Simulation summary

Compound  Symmetry  System  Method  Result  experimental value
Li₂MgIr  P-43m, no. 215  -  DFT (r2SCAN)  net spin moment 0.00 μB per atom  -
rock salt SrS  -  -  r²SCAN+rVV10  density 3.65 g/cm^3; formation energy with respect to competing phases -387 meV atom⁻¹; atomisation energy per atom 4.99 eV atom⁻¹  density = 3.643 g/cm³, cohesive energy = 4.65 eV per atom (from formation heats)
Pb₃SnTe₄  Pm-3m, no. 221  -  HSEsol  computed minimum vertical gap between the valence and conduction bands 0.24 eV; density 7.91 g/cm^3; formation energy with respect to competing phases 6 meV atom⁻¹  -
Y4RuIn  F-43m  -  DFT (r2SCAN)  density 5.97 g/cm^3; formation energy with respect to competing phases 5 meV atom⁻¹; atomisation energy per atom 4.63 eV atom⁻¹; DOS(EF) 0.75 per eV per atom  -
Zn4Se3S  I-42m  -  hybrid DFT (HSE06)  atomic volume 22.3 Å3/atom  -
KMg₂Cd₂As₃  R-3m, no. 166  -  DFT (r2SCAN)  E_form -0.60 eV atom⁻¹  -
full-Heusler Co₂VSn  -  -  DFT (r2SCAN)  density 8.95 g/cm^3; formation energy with respect to competing phases -2 meV atom⁻¹; atomisation energy per atom 4.43 eV atom⁻¹; DOS(EF) 0.91 per eV per atom  -
YZr₄N₅  I4/m, no. 87  -  DFT (r2SCAN)  net spin moment 0.00 μB per atom  -
ZnHfF₆  R-3, no. 148  -  r²SCAN+rVV10  splitting between the lowest and next conduction bands at the conduction band minimum 0.97 eV; minimum VB1–VB2 splitting over states near the VBM 0.00 eV; mh* along the lightest direction 3.33 m0; hole effective mass in the heaviest direction 3.44 m0; depth of the highest opposite-spin valence state below the valence band maximum 0.00 eV; separation ΔE between the top valence band and the next lower band at the hole band edge 0.08 eV  -
Co2Si  Pnma  no spin  DFT (r2SCAN)  E_form -0.28 eV atom⁻¹  Co2Si (Co2Si type, orthorhombic, Pnma): formation enthalpy = -27.6 kcal/mol
PdGeS3  C2/m  Cr on Ge's site  r²SCAN+rVV10, against HSE06's band edges  donor ionisation energy (EC − ED) 1.92 eV; acceptor ionisation energy (EA − EV) 1.65 eV; energy separation between the deepest defect level and the nearest band edge 0.57 eV  -
HgTeO3  P-1  -  DFT (r2SCAN)  net spin moment 0.00 μB per atom  -